Simulation summary

Formula & Symmetry & Case & Functional & Computed smallest direct gap [eV] \\
\hline
CsLiTlBi & R3m, rhombohedral & (11-20)-oriented surface, 9.8 Å thick film & HSE12 & 1.051 \\
Sb4STe5 & Cm, monoclinic & - & r2SCAN+D3(BJ) & 0.236 \\
Ge6SiC & R3m, rhombohedral & (11-20)-oriented surface, 3.8 Å thick film & rev-vdW-DF2 & 0.760 \\
Ca5S4Se & C2/m, monoclinic & (0 1 0)-oriented surface, 8.0 Å thick film & HSE12s & 3.167 \\
Ba2SnBi2 & Cmc21 & (100) surface, 4.7 Å film & HSE06 & 1.440 \\
Ga4AlAs4Sb & R3m, rhombohedral & - & r2SCAN+rVV10 & 0.162 \\
Pb4CdS5 & I4, tetragonal & (1 1 0)-oriented surface, 12.9 Å thick film & HISS & 2.250 \\
Hf3TiS4Se4 & Cm & sheet, 1 layer & rVV10 & 0.308 \\